Calculated properties

| Crystal | Space group | System | Functional | Remark | Energy of substitution [eV] |
|---|---|---|---|---|---|
| Al2N8Sn3Zn3 | Pm, #6 | Ge substituting for Sn (GeSn) (site 1 of 3), 1/6 substitution | DFT-PBEsol | - | -0.96 |
| Ca3Al3Si2TaO14 | P321 | Ge substituting for Al, 1 in 9 | r2SCAN+rVV10 | - | 5.95 |
| C5GeSi5Sn | Pm, #6 | Sb substituting for Sn (SbSn), 1/4 substitution | r2SCAN+SOC | doubtful: it includes the strain energy of another functional's geometry | 1.28 |
| SeS | P212121 | P substituting for S (site 2 of 2), 1 in 16 | HSE06+D3(BJ) | - | 0.94 |
| Ca2BiAsO6 | Cmc21 | Ti substituting for Bi, 1 in 4 | DFT (LDA) | doubtful: it includes the strain energy of another functional's geometry | -3.39 |
| AlAsInSb | Pm, #6 | P substituting for Sb (PSb) (next to 1 Al and 3 In), 1/6 substitution | AM05 | doubtful: it includes the strain energy of another functional's geometry | -0.53 |
| orthorhombic CaO3Ti | Pnma, #62 | Ba substituting for Ca (BaCa), 1/8 substitution | optB88-vdW | doubtful: it includes the strain energy of another functional's geometry | 0.99 |
| Ti6CSb2 | P-62m | B substituting for C, 1 in 6 | PET-MAD-S 1.6 (machine-learned potential) | - | -0.64 |